Within r2SCAN meta-GGA, YCuTe2 (P-3m1) is found to have a net spin moment of 0.00 μB per atom. Within r2SCAN+U, monoclinic Ca$_{2}$VReO$_{6}$ (P2$_{1}$/c) is found to have a volume per atom of 11.4 Å^3/atom. Within HSE06 hybrid DFT, Gd2S3-type scandium sesquioxide is found to have a calculated smallest valence-to-conduction band separation at the same k-point of 4.04 eV, a ρ of 4.44 g/cm3 and an energy above the lowest-energy combination of other phases of 180 meV atom⁻¹. In the lab, Sc2O3 (Ia-3) shows a band gap of 6.0 eV (approximate). In the lab, Sc2O3 (cubic, Ia-3) shows a density of 3860 kg/m³. RbNa3Pt2C4 (P21/m) was studied in r2SCAN+rVV10, where its volume per atom equals 19.6 Å^3/atom. Within G0W0@r2SCAN, Li2C2O4 (P-1) is found to have a calculated difference between the direct and fundamental G0W0 band gaps without excitonic effects of 0.27 eV. Na3SbSe3 (P213) was studied in r2SCAN+rVV10, where its calculated smallest valence-to-conduction band separation at the same k-point equals 2.38 eV. cubic manganic oxide (Mn$_{2}$O$_{3}$) (Im$\bar{3}$) was studied in r2SCAN meta-GGA, where its energetic preference for ferromagnetism over the lowest-lying alternative ordering equals -9 meV per magnetic atom. Within G0W0 with the Bethe-Salpeter equation (from r2SCAN), scheelite-type CaZnF$_{4}$ is found to have a calculated E$_{g}$^opt (G0W0+BSE) of 8.08 eV, a lowest zero-momentum exciton energy E$_{X}$ (G0W0/BSE) of 8.08 eV and a calculated E$_{b}$ of the optical-gap exciton of 1.73 eV. Within HSE06 hybrid DFT, ThGeS3 (Pnma) is found to have a calculated smallest valence-to-conduction band separation at the same k-point of 2.35 eV. orthorhombic sodium nickel trifluoride (NaNiF$_{3}$) (Cmcm) was studied in DFT (PBE), where its ΔE$_{f}$ equals -2.13 eV per atom. Within r2SCAN meta-GGA, orthorhombic cobaltosic oxide (Co$_{3}$O$_{4}$) (Cmmm) is found to have a ΔE$_{f}$ of -1.31 eV per atom. Experimentally, Co3O4 (spinel, Fd-3m) has a formation enthalpy of -210 kcal/mol (298 K). trigonal K$_{2}$PtC$_{2}$ (P$\bar{3}$m1) was studied in HSE06 hybrid DFT, where its calculated smallest valence-to-conduction band separation at the same k-point equals 1.66 eV. Within r2SCAN meta-GGA, hexagonal MnOs$_{3}$ (P$\bar{6}$m2) is found to have a largest atomic magnetic moment of 3.53 μB, a magnetic polarization J of 0.00 T, a Fermi-level spin polarization magnitude of 0.0 % and an energetic preference for ferromagnetism over the lowest-lying alternative ordering of -236 meV per magnetic atom. rhombohedral Fe$_{6}$O$_{7}$ (R3) was studied in r2SCAN+U, where its net spin moment equals 0.62 μB per atom. Within r2SCAN meta-GGA, triclinic Bi$_{4}$Co$_{3}$MnO$_{12}$ (P1) is found to have a largest atomic magnetic moment of 2.72 μB, a magnetic polarization J of 0.01 T, a Fermi-level spin polarization magnitude of 38 % and an energetic preference for ferromagnetism over the lowest-lying alternative ordering of -12 meV per magnetic atom. Within PBEsol+DMFT at 600 K with a fixed double counting, paramagnetic, ThFe3Co2 (P6/mmm) (double counting: fixed, kelvin: 600) is found to have a DMFT bandgap E$_{g}$ in the PM phase of 0.0 eV, a mass enhancement m*/m from DFT+DMFT of 3.4, a DMFT Sommerfeld coefficient per mole of formula units of 136.7 mJ/(mol K²), a largest long-lived local moment along one axis in paramagnetic DMFT of 1.8 μB and a largest instantaneous local magnetic moment along one axis from DMFT of 2.35 μB.